We ran HSE06 on r2SCAN+rVV10 geometries on monoclinic (P21/c) ZrO2 with Mg on 3.12% of the cation sites, compensating vacancies on 1.56% of the O sites and uncompensated vacancies on 3.12% of the O sites (stress-free, one quasi-random Zr31MgO61 cell) (remark: not checked against measurements) and found that its highest filled level relative to the polar Pca21 phase's (aligned at the anions) is 0.50 eV and its lowest empty level relative to the polar Pca21 phase's (aligned at the anions) is -0.22 eV. We ran HSE06 on r2SCAN+rVV10 geometries on Hf0.75Zr0.25O2:Si (6.25 cat%) in the monoclinic P21/c phase (fully relaxed Hf23Zr7Si2O64 supercell, one special quasi-random structure) (remark: not checked against measurements) and found that its highest filled level relative to the polar Pca21 phase's (aligned at the anions) is 0.01 eV and its lowest empty level relative to the polar Pca21 phase's (aligned at the anions) is -0.16 eV.